First-principles data

Crystal  Case  Functional  Remark  Initial-state Ga 1s core-level binding energy shift relative to the Ga average in the defect-free film [eV]  Ga 1s binding energy shift in the initial-state approximation, relative to the same atom without the defect [eV]
amorphous-phase Ga2O3  Ga atom (bonded to 5 O; 3.30 Å from the defect) at an O vacancy holding two H (charge 0; as two H on metals; the missing O was bonded to 3 Ga; nearest metals Ga at 1.8 Å, Ga at 1.9 Å, Ga at 2.0 Å, Ga at 2.8 Å and Ga at 3.2 Å)  r²SCAN  not checked against measurements; a learned potential made the glass; with the core hole its sign may differ  -0.08  0.07
amorphous In-Ga oxide (In:Ga = 1:2)  Ga atom (with a share of the trapped electrons; neighbours O at 1.88, 1.99, 2.03 and 2.08 Å; nearest metal In at 2.74 Å; 1.72 Å from the defect) at an O vacancy (charge 0; the missing O was bonded to 1 In and 2 Ga; nearest metals In at 1.6 Å, Ga at 1.7 Å, Ga at 2.4 Å, Ga at 3.2 Å and Ga at 3.7 Å)  r²SCAN  not checked against measurements; a learned potential made the glass; with the core hole its sign may differ  0.34  0.12
amorphous multicomponent oxide with In, Ga and Zn cations in a mole ratio of 1:4:1  Ga atom (bonded to 4 O; 3.77 Å from the defect) at an O vacancy with one H 2.6 Å away (charge -1; as H on metal; the missing O was bonded to 1 In and 2 Ga; the metals nearest to the vacant site are Ga at 1.4 Å, In at 1.9 Å, Ga at 2.1 Å, Zn at 3.1 Å and Ga at 3.4 Å)  r²SCAN  not checked against measurements; a learned potential made the glass; metals trap two of the electrons, and in HSE06 such forms are almost never as stable as charge +1; without the cell's charged background, about 0.2 eV higher per unit of positive charge; with the core hole its sign may differ  0.05  0.08
indium gallium oxide (amorphous, 1 In per 5 Ga)  Ga atom (bonded to 4 O; 3.19 Å from the defect) at an O vacancy (charge +2; the missing O was bonded to 4 Ga; nearest metals Ga at 2.1 Å, Ga at 2.3 Å, Ga at 2.4 Å, Ga at 2.7 Å and Ga at 3.1 Å)  r²SCAN  not checked against measurements; a learned potential made the glass; includes a lasting rearrangement of the glass; without the cell's charged background, about 0.2 eV higher per unit of positive charge; with the core hole its sign may differ  0.52  0.10
gallium zinc oxide (amorphous, 5 Ga per 1 Zn)  Ga atom (bonded to 4 O; 3.98 Å from the defect) at interstitial H (charge -1; as a hydroxyl; nearest metals Ga at 2.3 Å, Ga at 2.4 Å, Ga at 2.4 Å, Zn at 2.7 Å and Ga at 3.1 Å)  r²SCAN  not checked against measurements; a learned potential made the glass; metals trap two of the electrons; includes a lasting rearrangement of the glass; without the cell's charged background, about 0.2 eV higher per unit of positive charge; with the core hole its sign may differ  -0.06  -0.42
gallium zinc oxide (amorphous, 1 Ga per 2 Zn)  Ga atom (neighbours O at 1.85, 1.86 and 1.93 Å; H at 1.54 Å; nearest metal Ga at 3.03 Å; 1.54 Å from the defect) at an O vacancy holding one H (charge -1; as H on metal; the missing O was bonded to 1 Ga and 3 Zn; nearest metals Zn at 1.8 Å, Zn at 1.9 Å, Zn at 1.9 Å, Ga at 2.3 Å and Zn at 3.2 Å)  r²SCAN  not checked against measurements; a learned potential made the glass; metals trap two of the electrons, and in HSE06 such forms are almost never as stable as charge +1; without the cell's charged background, about 0.2 eV higher per unit of positive charge; with the core hole its sign may differ  -0.07  -0.52
indium gallium oxide (amorphous, 2 In per 1 Ga)  Ga atom (bonded to 4 O; 3.94 Å from the defect) at an O vacancy (charge +2; the missing O was bonded to 4 In; nearest metals In at 1.8 Å, In at 2.3 Å, In at 2.5 Å, In at 2.8 Å and Ga at 3.5 Å)  r²SCAN  not checked against measurements; a learned potential made the glass; includes a lasting rearrangement of the glass; without the cell's charged background, about 0.2 eV higher per unit of positive charge; with the core hole its sign may differ  -0.42  0.08